[HSE03] silicon(IV) selenide in I-42d: theoretical band gap = 3.20 eV [expt.: SiSe2 (phase not stated): band gap 2.4 eV]
[PBEsol] Lu2OSeF2 in R-3m: lowest zone-centre optic mode frequency (negative when imaginary) = 53.79 cm^-1, mean electronic dielectric constant ε∞ = 5.114, zero-frequency electronic refractive index (directional average) = 2.261, linear birefringence (e-ray index minus o-ray index) = -0.092
[PET-OMat-S (machine-learned potential)] vanadium cobalt sulfide (VCo3S4) in P-43m: lowest zone-centre optic mode frequency (negative when imaginary) = 102.5 cm^-1
[PBEsol] TaCoRh intermetallic in C2/m, -0.5% biaxial strain in the (001) plane: volume per atom = 13.5 Å^3/atom
[rVV10] indium telluride (In3Te4) in R-3m, +0.75% uniaxial strain along [1-100]: N(E) within ~0.2 eV of EF = 0.282 states/eV per atom, E_strained − E_unstrained = 0.256 meV/atom, uniaxial stress (tension positive) = 0.338 GPa
[HSE06] aluminum orthoniobate in F-43m: lowest zone-centre optic mode frequency (negative when imaginary) = 56.65 cm^-1
[LDA] GaAl3N3Bi in P3m1: N(E) within ~0.2 eV of EF = 0.172 states/eV per atom
[r2SCAN] L12 CrPt3 in Pm-3m, +0.75% biaxial strain in the (110) plane: theoretical band gap = 0.00 eV
[PBEsol] Ti3Al5 intermetallic in P4/mmm: N(E) within ~0.2 eV of EF = 0.646 states/eV per atom
[r2SCAN] boron nitride in F-43m, +2.4% biaxial strain in the (110) plane: E_strained − E_unstrained = 20.45 meV/atom, average in-plane stress (tensile positive) = 22.74 GPa
[MACE-MPA-0+D3(BJ) (machine-learned potential)] InSiTe3 in P-31m (remark: without LO-TO splitting): top zone-centre optical mode = 492 cm^-1
[HISS] lutetium scandium gold oxide (LuScAu2O6) in P2/m, +3% biaxial strain in the (100) plane: theoretical band gap = 2.32 eV
[MACE-MPA-0 (machine-learned potential)] HfScAg8 in P4/m: lowest zone-centre optic mode frequency (negative when imaginary) = 81.46 cm^-1
[HSE06] VPd2Cu intermetallic in P4/mmm: elastic Debye temperature θD = 365.7 K
[PBEsol] Al2B3N4Sb in Imm2: volume per atom = 10.5 Å^3/atom
[PBEsol] KNa2CuO2 in I4/mmm: formation energy from the elements = -1.11 eV per atom
[HSE06] scandium gallium oxide (Sc3GaO6) in R-3: theoretical band gap = 6.27 eV
[PBE0-1/3] uzonite (tetraarsenic pentasulfide), at 2 GPa: theoretical band gap = 3.43 eV
[r2SCAN] barium vanadium nickel phosphide (BaVNiP2) in I-4m2, +0.8% biaxial strain in the (110) plane: volume per atom = 19.7 Å^3/atom
[PBEsol on HSE06 bands with spin–orbit coupling] cubic perovskite strontium metasilicate, -1.5% uniaxial strain along [110]: mean mobility of electrons over crystal directions at 300 K = 333.0 cm2/V·s, electron mobility along the stress direction at 300 K = 327.3 cm2/V·s, average electron mobility perpendicular to the stress at 300 K = 335.8 cm2/V·s
[PBEsol] KCl2 in I4/mmm: volume per atom = 31.4 Å^3/atom
[mBEEF] SnPtS2Te2 in P3m1 (remark: doubtful: it includes the strain energy of another functional's geometry): formation energy from the elements = -0.42 eV per atom
[HSE06] TiAu3 intermetallic in I4/mmm: formation energy from the elements = -0.25 eV per atom
[PBEsol] barium iridium boride (BaIr2B2) in Fddd: formation energy from the elements = -0.51 eV per atom
[GFN1-xTB (tight binding)] InGa2BP4 in R3m, +0.5% biaxial strain in the (0001) plane: volume per atom = 20.8 Å^3/atom
[LDA] V3Zn6Al2Ga intermetallic in C2/m, at 8 GPa: theoretical band gap = 0.00 eV
[PET-OMat-S (machine-learned potential)] YSc5Al4 in P4/mmm: bulk elastic modulus = 64 GPa
[r2SCAN] Sn2Ge3Se2S3 in Cm: directional harmonic mean hole mass ⟨1/mh*⟩⁻¹ = 0.197 m₀, maximum zone-centre vibrational frequency of the computational cell = 259.4 cm^-1
[LDA] Sn2GeSi in Fmm2, -1.5% biaxial strain in the (100) plane, other dimensions held: N(E) within ~0.2 eV of EF = 0.117 states/eV per atom
[r2SCAN] magnesium mercury zinc telluride (MgHg2Zn3Te6) in P3m1: directional harmonic mean hole mass ⟨1/mh*⟩⁻¹ = 0.221 m₀
[r2SCAN] BaSc2Zn2 intermetallic in Cmmm: lowest zone-centre optic mode frequency (negative when imaginary) = -42.39 cm^-1
[PET-OMat-S (machine-learned potential)] Sn2Ge2S3Se in Cm: volume per atom = 24.3 Å^3/atom